LuAl (space group Pbcm), r2SCAN structure, axes c < a < b by r2SCAN + SOC + Boltzmann transport with a constant mean free path (remark: not checked against measurements) -> [ρ(B) − ρ(0)]/ρ(0) (orbital, B ⊥ J, mean of three axes, Bλ = 100 T nm) 4.7 %, [ρ(B) − ρ(0)]/ρ(0) (orbital, B ⊥ J, mean of three axes, Bλ = 1000 T nm) 100 %, relative resistivity change from orbital motion in a longitudinal magnetic field, averaged over three axes at Bℓ = 100 T nm 1.4 %, relative resistivity change from orbital motion in a longitudinal magnetic field, averaged over three axes at Bℓ = 1000 T nm 17 %
HfMo2 (space group P63/mmc), r2SCAN structure by r2SCAN + SOC + Boltzmann transport with a constant mean free path (remark: not checked against measurements) -> [ρ(B) − ρ(0)]/ρ(0) (orbital, B ⊥ J, mean of three axes, Bλ = 100 T nm) 3.3 %, [ρ(B) − ρ(0)]/ρ(0) (orbital, B ⊥ J, mean of three axes, Bλ = 1000 T nm) 68 %, relative resistivity change from orbital motion in a longitudinal magnetic field, averaged over three axes at Bℓ = 100 T nm 0.51 %, relative resistivity change from orbital motion in a longitudinal magnetic field, averaged over three axes at Bℓ = 1000 T nm 6.1 %
Cu1 Hf1 Si1 (space group Pnma), geometry optimized at the r²SCAN level, axis convention b < a < c by PBEsol + Boltzmann transport with a constant mean free path (remark: not checked against measurements) -> [ρ(B) − ρ(0)]/ρ(0) (orbital, B ⊥ J, mean of three axes, Bλ = 100 T nm) 1.5 %, [ρ(B) − ρ(0)]/ρ(0) (orbital, B ⊥ J, mean of three axes, Bλ = 1000 T nm) 45 %, relative resistivity change from orbital motion in a longitudinal magnetic field, averaged over three axes at Bℓ = 100 T nm 0.96 %, relative resistivity change from orbital motion in a longitudinal magnetic field, averaged over three axes at Bℓ = 1000 T nm 26 %
Au1 In1 Sr1 (space group Pnma), geometry optimized at the r²SCAN level, axis convention b < a < c by r2SCAN + Boltzmann transport with a constant mean free path (remark: not checked against measurements) -> [ρ(B) − ρ(0)]/ρ(0) (orbital, B ⊥ J, mean of three axes, Bλ = 100 T nm) 2.8 %, [ρ(B) − ρ(0)]/ρ(0) (orbital, B ⊥ J, mean of three axes, Bλ = 1000 T nm) 67 %, relative resistivity change from orbital motion in a longitudinal magnetic field, averaged over three axes at Bℓ = 100 T nm 1.2 %, relative resistivity change from orbital motion in a longitudinal magnetic field, averaged over three axes at Bℓ = 1000 T nm 21 %
Pt3 Ta1 (space group Pmmn), r2SCAN-relaxed structure, a < c < b by HSE06 + Boltzmann transport with a constant mean free path (remark: not checked against measurements) -> [ρ(B) − ρ(0)]/ρ(0) (orbital, B ⊥ J, mean of three axes, Bλ = 100 T nm) 1.2 %, [ρ(B) − ρ(0)]/ρ(0) (orbital, B ⊥ J, mean of three axes, Bλ = 1000 T nm) 35 %, relative resistivity change from orbital motion in a longitudinal magnetic field, averaged over three axes at Bℓ = 100 T nm 0.41 %, relative resistivity change from orbital motion in a longitudinal magnetic field, averaged over three axes at Bℓ = 1000 T nm 9.9 %
AlB2-type zirconium boride, r²SCAN geometry by LAK + Boltzmann transport with a constant mean free path (remark: not checked against measurements) -> [ρ(B) − ρ(0)]/ρ(0) (orbital, B ⊥ J, mean of three axes, Bλ = 100 T nm) 1.9 %, [ρ(B) − ρ(0)]/ρ(0) (orbital, B ⊥ J, mean of three axes, Bλ = 1000 T nm) 75 %, relative resistivity change from orbital motion in a longitudinal magnetic field, averaged over three axes at Bℓ = 100 T nm 1.6 %, relative resistivity change from orbital motion in a longitudinal magnetic field, averaged over three axes at Bℓ = 1000 T nm 42 %
Pt3Sb2 (space group Ibam), r2SCAN structure, axes c < a < b by r2SCAN + SOC + Boltzmann transport with a constant mean free path (remark: not checked against measurements) -> [ρ(B) − ρ(0)]/ρ(0) (orbital, B ⊥ J, mean of three axes, Bλ = 100 T nm) 2.2 %, [ρ(B) − ρ(0)]/ρ(0) (orbital, B ⊥ J, mean of three axes, Bλ = 1000 T nm) 65 %, relative resistivity change from orbital motion in a longitudinal magnetic field, averaged over three axes at Bℓ = 100 T nm 0.88 %, relative resistivity change from orbital motion in a longitudinal magnetic field, averaged over three axes at Bℓ = 1000 T nm 19 %
C40 NbSi2 (space group P6222), r2SCAN structure by HSE06 + Boltzmann transport with a constant mean free path (remark: not checked against measurements) -> [ρ(B) − ρ(0)]/ρ(0) (orbital, B ⊥ J, mean of three axes, Bλ = 100 T nm) 0.57 %, [ρ(B) − ρ(0)]/ρ(0) (orbital, B ⊥ J, mean of three axes, Bλ = 1000 T nm) 26 %, relative resistivity change from orbital motion in a longitudinal magnetic field, averaged over three axes at Bℓ = 100 T nm 0.43 %, relative resistivity change from orbital motion in a longitudinal magnetic field, averaged over three axes at Bℓ = 1000 T nm 18 %
As1 Hg1 K1 (space group P6_3/mmc), r²SCAN geometry by LAK + Boltzmann transport with a constant mean free path (remark: not checked against measurements; without dispersion, so weakly bound layers or chains may lie too far apart; its Fermi surface is small, so slight doping could change this greatly; it has a gap, or nearly one, in some functional, so may be no metal) -> [ρ(B) − ρ(0)]/ρ(0) (orbital, B ⊥ J, mean of three axes, Bλ = 100 T nm) 8.0 %, [ρ(B) − ρ(0)]/ρ(0) (orbital, B ⊥ J, mean of three axes, Bλ = 1000 T nm) 320 %, relative resistivity change from orbital motion in a longitudinal magnetic field, averaged over three axes at Bℓ = 100 T nm 1.3 %, relative resistivity change from orbital motion in a longitudinal magnetic field, averaged over three axes at Bℓ = 1000 T nm 8.2 %
Ag2 Al1 Li1 (space group Fm-3m), r²SCAN geometry by r2SCAN + SOC + Boltzmann transport with a constant mean free path (remark: not checked against measurements) -> [ρ(B) − ρ(0)]/ρ(0) (orbital, B ⊥ J, mean of three axes, Bλ = 100 T nm) 0.47 %, [ρ(B) − ρ(0)]/ρ(0) (orbital, B ⊥ J, mean of three axes, Bλ = 1000 T nm) 18 %, relative resistivity change from orbital motion in a longitudinal magnetic field, averaged over three axes at Bℓ = 100 T nm 0.20 %, relative resistivity change from orbital motion in a longitudinal magnetic field, averaged over three axes at Bℓ = 1000 T nm 8.2 %
Ge2 La1 Pd2 (space group I4/mmm), r²SCAN geometry by HSE06 + Boltzmann transport with a constant mean free path (remark: not checked against measurements) -> [ρ(B) − ρ(0)]/ρ(0) (orbital, B ⊥ J, mean of three axes, Bλ = 100 T nm) 0.69 %, [ρ(B) − ρ(0)]/ρ(0) (orbital, B ⊥ J, mean of three axes, Bλ = 1000 T nm) 19 %, relative resistivity change from orbital motion in a longitudinal magnetic field, averaged over three axes at Bℓ = 100 T nm 0.21 %, relative resistivity change from orbital motion in a longitudinal magnetic field, averaged over three axes at Bℓ = 1000 T nm 7.7 %
N1 Ni2 W3 (space group P4_132), r²SCAN geometry by r2SCAN + SOC + Boltzmann transport with a constant mean free path (remark: not checked against measurements) -> [ρ(B) − ρ(0)]/ρ(0) (orbital, B ⊥ J, mean of three axes, Bλ = 100 T nm) 2.7 %, [ρ(B) − ρ(0)]/ρ(0) (orbital, B ⊥ J, mean of three axes, Bλ = 1000 T nm) 62 %, relative resistivity change from orbital motion in a longitudinal magnetic field, averaged over three axes at Bℓ = 100 T nm 1.4 %, relative resistivity change from orbital motion in a longitudinal magnetic field, averaged over three axes at Bℓ = 1000 T nm 16 %